single adatom of Co on Al(111) with one quarter of its top-layer sites taken by Ge by r²SCAN+rVV10 (remark: the adatom is metastable, as it's lower once it enters or rearranges the surface; functionals disagree on its spin; the added element's arrangement is assumed) → distance to the nearest Ge atom (at its lowest site) 2.27 Å, height above the clean surface's outermost atom (at its lowest site) 1.36 Å, magnitude of its Hirshfeld spin moment (at its lowest site) 1.68 μB